## Ga3PAsSb [#44]
r²SCAN results
electron effective mass: 0.06 electron masses

## BaSr2Ti3O9 [#123]
LAK results
electron effective mass: 0.64 electron masses

## La8N4Te3Se3 [#6]
PBEsol results
electron effective mass: 0.69 electron masses

## SnCO4 [#9]
PBE results
electron effective mass: 0.59 electron masses

## KAsO2 [#166]
PBE results
electron effective mass: 0.37 electron masses

## PbZnO2 [Pmma]
rVV10 results
electron effective mass: 0.41 electron masses

## CdI2-type MgI2 [P-3m1], -1% biaxial strain in the (0001) plane
PBE+D3(BJ) results
electron effective mass: 0.46 electron masses

## CsYOS [#25]
PBE results
electron effective mass: 0.45 electron masses

## GaScO3 [#161], +1.6% uniaxial strain along [11-20]
PBE results
electron effective mass: 0.47 electron masses

## ordered Ge0.2Si0.8C [#82], on the lattice of SnSi4C5
GFN1-xTB (tight binding) results
remark: doubtful
electron effective mass: 0.42 electron masses

## Sc2InGaS6 [Cm], -1% biaxial strain in the (001) plane
LDA results
remark: doubtful
electron effective mass: 0.54 electron masses

## Zr2Sn2S7Se [P3m1], at 1 GPa
r2SCAN+D3(BJ) results
electron effective mass: 0.64 electron masses

## Na6SiWO8 [#3], +0.5% biaxial strain in the (100) plane
LDA results
electron effective mass: 3.34 electron masses

## NaInO2 [#166], -2% uniaxial strain along [11-20]
LAK results
electron effective mass: 0.31 electron masses

## Ba3In2O6 [#139]
AM05 results
electron effective mass: 0.30 electron masses

## In3V3N8 [#6], +3.6% biaxial strain in the (001) plane
LDA results
electron effective mass: 0.92 electron masses